copper (Fm-3m), Al-Cl complex formed by replacing two Cu atoms with one Al and one Cl, 108-site supercell / PBEsol on rescaled r2SCAN geometries (remark: the same calculation in r2SCAN missed its lab check on indium's pairs in Cu and Ag) / binding energy of the lowest-energy configuration found (positive = attractive) 0.013 eV